First-principles data

the barium platinum fluoride BaPtF₄ (I4/mcm, tetragonal) (element: F) was studied in an NMR calculation (GIPAW in r2SCAN-L, calibrated on measured shifts), where its mean shift of ¹⁹F equals -346 ppm.